- double perovskite Ba₂YSbO₆, Lu replacing Y (Lu_Y), 1 in 4: HSE06 hybrid DFT substitutional energy 0.1 eV
- In₃P₂As (space group P6₃mc, no. 186): HSE06 hybrid DFT formation enthalpy -0.3 eV atom⁻¹
- TaPt₅ (space group C2/m, no. 12), (010)-oriented surface, 7.8 Å film: mBEEF calculated band-gap energy 0.0 eV
- ThCuAsO (space group P4/nmm): MACE-MPA-0 (machine-learned potential) (remark: without LO-TO splitting) highest phonon wavenumber at q = 0 (without LO–TO splitting) 387 cm-1
- phi-Mn₃Al₁₀: HISS net spin magnetisation per cell 17.03 Bohr magnetons, largest single-site spin moment (m_max) 3.357 Bohr magnetons
- In₂Al₄N₅As (space group P3m1, no. 156), neutral vacancy on the In sublattice (V_In) (site 1 of 2), 48-atom cell, from the pure elements: DFT-LDA (remark: doubtful: it includes the strain energy of another functional's geometry) formation energy E_f 3.8 eV
- ordered CdSe₀.₇₅Te₀.₂₅ (space group Pm, no. 6), Cl replacing Se (Cl_Se) (site 3 of 3), 1 in 12: HSE06 hybrid DFT (remark: doubtful: it includes the strain energy of another functional's geometry) substitutional energy 0.8 eV
- LiLuTe₂ (space group R3̄m, no. 166): GGA-PBEsol formation enthalpy -1.2 eV atom⁻¹
- VMo (space group Fd3̄m, no. 227), (110)-oriented surface, 8.6 Å film: r2SCAN meta-GGA (remark: doubtful) near-Fermi-level density of states (DOS, window half-width ≈ 0.2 eV) 1.008 states/eV per atom
- ordered CdS₀.₄Se₀.₆ (space group R3m, no. 160), (112̄0)-oriented surface, 6.3 Å film: vdW-DF3-opt2 EA 4.5 eV
- MgPb2I6 (space group C2/m), sheet, 3 layers: HISS+SOC calculated band-gap energy 2.6 eV
- Na₂LiCoH₆ (space group Fm3̄m, no. 225): GGA-PBEsol calculated band-gap energy 1.8 eV
- PdNi₂Sn₄ (space group R3̄m, no. 166), neutral interstitial Sn (Snᵢ), 28-atom cell: GGA-PBEsol near-Fermi-level density of states (DOS, window half-width ≈ 0.4 eV) 0.359 states/eV per atom
- V₇Ge (space group Pm3̄, no. 200): DFT-LDA near-Fermi-level density of states (DOS, window half-width ≈ 0.4 eV) 1.064 states/eV per atom
- CePdIn4 (space group Cmcm), (110) surface, 4.4 Å film: r2SCAN meta-GGA (remark: doubtful: differences from other cells or methods may come from unequal k-meshes, smearings or other settings) spin polarisation near the Fermi level 17.39 %
- Ba₂SrO₃ (space group Fddd, no. 70), N replacing O (N_O) (site 1 of 2), 1 in 12: HSE06 hybrid DFT (remark: doubtful: it includes the strain energy of another functional's geometry) substitutional energy 5.3 eV
- Mg6CoSn2 (space group P-62m), Au substituting for Mg (13-fold site), 1 in 18: r2SCAN meta-GGA near-Fermi-level density of states (DOS, window half-width ≈ 0.4 eV) 0.393 states/eV per atom
- CaLa₃Ti₄O₁₂ (space group Pm, no. 6): AM05 near-Fermi-level density of states (DOS, window half-width ≈ 0.4 eV) 0.393 states/eV per atom
- LiTlSe₂ (space group I4̄2d, no. 122), (110)-oriented surface, 8.4 Å film: WC IP 5.9 eV
- CsBr₂F (space group P4/mmm, no. 123): r2SCAN meta-GGA (remark: doubtful) directionally averaged hole effective mass (harmonic mean) 1.987 m_0
- FeNb₂O₆ (space group C2/m, no. 12), (010)-oriented surface, 5.6 Å film: r2SCAN+rVV10 specific surface energy 1.2 J/m²
- MnNi₄Si₆ (space group I4̄2m, no. 121): MACE-MPA-0 (machine-learned potential) elastic constant C44 62.08 GPa, max. Γ phonon freq. (computed cell) 453.3 cm-1, Poisson's ratio (Hill) 0.321, speed of sound (longitudinal, polycrystalline) 6.424 km/s, polycrystalline transverse sound velocity 3.297 km/s, Debye temperature from elastic constants 461.4 K
- Ca₂In₂S₅ (space group P3̄m1, no. 164), two-dimensional structure, 2 layers: mTASK EA 3.7 eV
- Ta3B2, (101) film, about 9 Å thick, with Hf for the outermost Ta: HSE06 hybrid DFT work function Φ 3.5 eV